When a two-dimensional (2D) nanosheet of I2OTa [C2/m] (layer number N = 1) is calculated with PET-MAD-S 1.6+D3(BJ) (machine-learned potential), the cleavage energy is 0.29 J/m².

When a Sn_Co center in AgCoF4 [Cmmm] (1 of 4 replaced) is calculated with r²SCANh (remark: not the ground state; doubtful), the theoretical widest gap near the Fermi level is 0.809 eV.

When a (100) slab of BiGePd [C2/m] (slab thickness = 17.5 Å) is calculated with TM (remark: doubtful: it includes the strain energy of another functional's geometry), the surface energy is 0.64 J/m².

We ran PBEsol on RuSn8 [P-62m] and found that its energy of formation is -0.07 eV per atom.

We ran PBEsol on O5Sc6 [C2/m] and found that its density of states within about 0.4 eV of the Fermi level is 0.459 states/eV per atom, its shear modulus (Hill average) is 93.27 GPa, its Young's modulus (Hill average) is 235.8 GPa, its Poisson's ratio (Hill average) is 0.264, its longitudinal speed of sound in a polycrystal is 8.075 km/s and its transverse speed of sound in a polycrystal is 4.570 km/s.

When Sb2InSe4Cl [P-1] is calculated with PET-OMAD-S (machine-learned potential), the volume is 24.6 Å³ per atom.

When an Ag_Cu center in rhombohedral perovskite CuLaO3 (1 of 8 replaced) is calculated with r2SCAN, the lattice constant a is 5.536 Å, the lattice constant c is 13.23 Å, the mean distance from the doped site to its 6 nearest neighbours is 2.072 Å and the change in volume per atom is 2.310 %.

We ran r²SCAN+SOC on a (110) slab of AuInPdY [F-43m] (slab thickness = 9.6 Å) (remark: doubtful: it includes the strain energy of another functional's geometry) and found that its surface energy is 1.06 J/m².

We ran HSE06 on ordered AlP0.4Sb0.6 [I-4m2] and found that its theoretical widest gap near the Fermi level is 1.294 eV and its theoretical gap between filled and empty levels is 1.294 eV.

When a W_Nb center (14-fold site) in MoNb5Ti2 [I4/mmm] (1 of 20 replaced) is calculated with r2SCAN, the density of states within about 0.4 eV of the Fermi level is 1.355 states/eV per atom.

We ran r2SCAN on the (110) surface of rock-salt PbTe [Fm-3m] (11.4 Å film) and found that its surface energy is 0.41 J/m².

When a (010) slab of O4TaV [P21/c] (slab thickness = 4.7 Å) is calculated with GAM, the electron affinity is 5.15 eV.